Computed values

| crystal | symmetry | case | theory | remark | result |
|---|---|---|---|---|---|
| CrB2 | R-3m | -2.4% biaxial strain in the (10-10) plane | DFT-HSE06 | - | N(E) within ~0.2 eV of EF 0.196 states/eV per atom |
| SnGeSeTe | Pm, No. 6 | -1.5% equibiaxial strain in (001) | DFT (LDA) | - | total energy per atom referenced to zero strain 2.320 meV per atom; average in-plane normal stress (+ tensile, − compressive) -0.937 GPa |
| CrS | P6_3/mmc, No. 194 | - | DFT-PBEsol | not the ground state; doubtful | N(E) within ~0.2 eV of EF 0.742 states/eV per atom |
| TaW7 | I4/mmm, No. 139 | - | PET-MAD-S 1.6 (machine-learned potential) | - | VRH shear modulus G 118.2 GPa; modulus of elasticity (Hill average) 301.0 GPa; C11 378.3 GPa; C12 142.9 GPa; C13 142.8 GPa; C33 376.0 GPa |